First-principles data

r²SCAN predicts that Hf_La–Hᵢ in A-lanthanum oxide (q = 0, 4-fold coordinated O site, host O–La bond lengths 2.37–2.45 Å) (remark: such values missed their lab check, which had only other elements) has an initial-state La 3d core-level binding energy shift relative to the pristine crystal for an atom 1.9 Å from the defect center of 0.01 eV, a La 3d ΔBE (initial state, defective minus perfect crystal, 2-atom average at 3.3 Å from the defect center) of 0.01 eV, a La 3d ΔBE (initial state, defective minus perfect crystal, 2-atom average at 3.4 Å from the defect center) of 0.21 eV, a La 3d ΔBE (initial state, defective minus perfect crystal, 2-atom average at 4.3 Å from the defect center) of 0.23 eV and a La 3d ΔBE (initial state, defective minus perfect crystal, 2-atom average at 4.4 Å from the defect center) of -0.22 eV.